Formula; Symmetry; Functional; Formation energy [eV per atom]; experimental value
orthorhombic BaAl₂Te₄; Cccm; PBE; -0.91; -
tetragonal HfF₄; I4/mmm; PBE; -3.63; HfF4 (monoclinic, C2/c): formation enthalpy = -461.4 kcal/mol (298 K)